Calculated properties

Crystal	Symmetry	Method	Average volume per atom [Å^3/atom]
tetragonal CaFeC	No. 129	r2SCAN+rVV10	16.0
wolframite-type NiMoO4	No. 13	r2SCAN+U	10.6
rhombohedral CaVO2	No. 166	r2SCAN+U+rVV10	11.5
monoclinic Li2Fe(CO3)2	No. 14	hybrid DFT (HSE06)	12.9